bare amorphous Al2O3, surface Al atom (bonded to 5 O; 2.4 Å below the adsorbate-free surface's top heavy atom) beside intact adsorbed ZnEt2, coverage 0.90 per nm² / r2SCAN ΔSCF on r2SCAN+rVV10 geometries (remark: its lab check passed, but had no case like this; one small patch, and a learned potential made the glass; its calibration, in a metal, may not carry over; at best metastable, as a reacted form is lower; a bond of the surface opens) / core-level Al 2p3/2 binding energy (from the vacuum level of the adsorbate-free surface, calibrated to one measured line) 80.51 eV